DFT results

Y3AlO6 (yttrium aluminum oxide) (Cmc21) was studied in r²SCAN+U, at the ground state's structure, where its estimated depth of the Ce³⁺ 5d level below the conduction band edge equals 0.81 eV.